[r2SCAN] NpCo₂ [Fd3̄m], +2.25% biaxial strain in the (001) plane, other dimensions held: density of electronic states g(E) within roughly 0.2 eV on either side of the Fermi level = 1.574 states/eV per atom, DOS spin polarization near EF = 65.98 %, maximum local spin moment = 3.722 μB; vs measured: unstrained NpCo2 (cubic Laves phase (MgCu2 type), Fd-3m): ordered moment = 0.5 μB (for Np, neutron diffraction or Mössbauer)